Calculated properties

Within HSE, Si on Al's site next to a vacancy of O in rhombohedral LaAlO3 in R-3c (in its lowest form at each charge) (remark: rough, as the host's stress is far from linear; the pair may not be bound; not checked against measurements) is found to have a P_min (q = +3, EF at VBM), lowest principal value of the elastic dipole tensor Pij (P > 0 for expansion) of -3.2 eV, a middle principal elastic dipole moment at charge +3, Fermi level at VBM (sign convention: positive expands the crystal) of -1.9 eV and a maximum eigenvalue of the elastic dipole tensor Pij for q = +3 and EF = E_VBM (positive = expansive) of 1.2 eV. Within harmonic transition-state theory on RPBE//rev-vdW-DF2, NH3* → NH2* + H* on Ir(111) precovered with 7.8 CO/nm² (lateral cell area: 1.03 nm²) (remark: the layer rearranges into a higher form than its reference, and a lower one may exist) is found to have a log10 of the rate constant of the forward reaction in s⁻¹ at 200 °C of -0.4, a log10 of the rate constant of the forward reaction in s⁻¹ at 300 °C of 2.0, a log10 of the rate constant of the forward reaction in s⁻¹ at 400 °C of 3.7, a log10 of the reverse rate coefficient in s⁻¹ per surface site at 300 °C, for unit coverages of the reacting species of 5.9 and a log10 of the probability of reaction per impinging gas molecule at 300 °C, provided the layer does not block it of -14.8. the reaction Si2H6* → SiH3SiH2* + H* on Ru/Si-terminated CsCl-type RuSi(110) precovered with 2.1 tmm per nm² (0.97 nm² cell, tmm: trimethylenemethane) was studied in harmonic transition-state theory on r2SCAN+rVV10//rev-vdW-DF2 (remark: the same calculation in rev-vdW-DF2 missed its lab check on clean surfaces' barriers; a bond is so stretched that an adsorbate may be little more than its pieces), where its log10 of the reverse rate coefficient in s⁻¹ per surface site at 300 °C, for unit coverages of the reacting species equals 6.7. The adsorbed product of the step O-HfCl3* + H2O → O-HfCl2(OH)* + HCl (earlier: HfCl4 binds at O-H and loses Cl as HCl) on hydroxylated m-ZrO2(001) slab with 7.5 bridge-bonded OH per nm² of surface (surface coverage 0.93 nm⁻²) was studied in r2SCAN on r2SCAN+rVV10 geometries (remark: the product may have lower forms), where its ΔE_vac (adsorbate-covered minus adsorbate-free surface) equals 0.69 eV. Within PBEsol on HSE06 geometries, Co on Si's site in zinc-blende SiGe in F-43m (an ordered alloy, charge -1, spin 1, about Cs symmetry, nucleus: Si with 4 Ge at 2.41 to 2.42 Å, 3.85 Å from the atom with the most spin, mean of 2 alike) (remark: the isotropic part lacks core polarization) is found to have an A_iso(²⁹Si) of 3.10 MHz and a ²⁹Si dipolar hyperfine coupling T (A∥ = a_iso + 2T) of 0.38 MHz. A hydrogen–silver defect pair (H_i–Ag_Zn) in zincblende SZn (charge 0, C3v symmetry, local vibrational mode: the highest of 4, mainly a stretch of S-H) was studied in HSE06 at r2SCAN's lattice, where its harmonic wavenumber for a supercell of 64 lattice sites with single-k-point sampling equals 2504 cm-1. Rh2Si in No. 62 (Co2Si prototype, b < a < c setting, pure shear stress on (010) along [100], other strains free to relax) was studied in RPBE (remark: the same calculation in r2SCAN missed its lab check), where its τ_ideal (true shear stress, first peak) equals 12.0 GPa. The reaction Cl(g) → Cl(surface) on W(110)-(2×1)-O (0.5 ML, threefold hollow sites) after adsorption of 14.2 Cl atoms/nm² (A = 1.13 nm² per surface cell) was studied in r2SCAN+rVV10 (remark: this method missed its lab check; a rebuilt layer, which a real surface needn't reach), where its integral reaction energy at this coverage, averaged from zero coverage equals -2.89 eV. Within PBEsol on HSE06 geometries, an O vacancy (charge +2; 5.7 Å into the amorphous SiO2 from the interface; nearest its centre are Si at 1.6 Å, O at 1.7 Å and O at 2.1 Å) in a stack of orthorhombic Hf0.5Zr0.5O2(100) film on an amorphous SiO2 substrate (remark: atoms' shifts narrowly missed their lab check; one small model of the interface; the alloy is an ordered stand-in; includes a wider rearrangement of the stack) is found to have a change in initial-state Si 2p binding energy caused by the defect at one atom 1.6 Å from its centre of 1.90 eV, a change in initial-state O 1s binding energy caused by the defect at one atom 1.7 Å from its centre of 3.04 eV, a defect-induced O 1s XPS binding energy shift in the initial-state approximation, averaged over 2 atoms located 2.1 Å from the center of the defect of 1.19 eV, a change in initial-state O 1s binding energy caused by the defect at one atom 2.6 Å from its centre of 0.86 eV, a change in initial-state Si 2p binding energy caused by the defect at one atom 2.7 Å from its centre of 1.38 eV and a change in initial-state O 1s binding energy caused by the defect at one atom 2.9 Å from its centre of 0.43 eV. Within r²SCAN, Al3Sc in No. 221 (L1_2 ordered cubic structure, compression along [111] under uniaxial stress (other components relaxed)) (remark: not checked against measurements; in r2SCAN an instability sets in before the peak) is found to have a theoretical compressive strength at the first true-stress peak of 44.6 GPa, a nominal compressive strain at the stress maximum of 19 % and an ideal strength to Young's modulus ratio of 0.223. Within HSE, a zirconium–hafnium defect pair (Zr_Al–Hf_Al) in α-Al2O3 (charge -1, spin 1/2, about C1 symmetry, nucleus: Zr with 6 O at 2.08 to 2.23 Å, part of the defect and with the most spin) (remark: hardly checked against measurements for such a metal; much of the isotropic part may be the PAW potential's error; the isotropic part is numerically unsure by about 3 MHz; the orbital term is left out, and may be large; the isotropic part lacks core polarization) is found to have an isotropic ⁹¹Zr HFCC of 27.6 MHz. Within r2SCAN-D4//ωB97X-D3(BJ), the gas-phase ion-pair formation e⁻ + NbCl5(NMe3) → NbCl5⁻ + NMe3⁺ + e⁻ (remark: not checked against measurements) is found to have a thermochemical reaction threshold ΔE(0 K) of 5.37 eV.